Computed values

DFT-r2SCAN predicts that an O atom (bonded to 2 Ga and 1 Zn; 2.51 Å from the defect) at an O vacancy holding two H (charge 0; as two H on metals; the missing O was bonded to 3 In and 1 Ga; nearest metals Ga at 1.7 Å, In at 2.1 Å, In at 2.3 Å, In at 2.6 Å and Zn at 3.4 Å) in InGaZnO4 in the amorphous phase (remark: such values missed their lab check; a learned potential made the glass) has a quadrupole coupling C_Q of ¹⁷O of 5.36 MHz and a field-gradient asymmetry η of 0.55.
LAK on r²SCAN geometries predicts that an O atom (bonded to 2 In and 1 Ga; 2.94 Å from the defect) at an O vacancy (charge +2; the missing O was bonded to 1 In and 2 Ga; nearest metals Ga at 2.3 Å, In at 2.5 Å, Ga at 2.6 Å, In at 3.1 Å and In at 3.6 Å) in In-Ga-Zn oxide (amorphous, 2:1:1 metal atomic ratio) (remark: such values missed their lab check; a learned potential made the glass) has a quadrupole coupling C_Q of ¹⁷O of 3.30 MHz.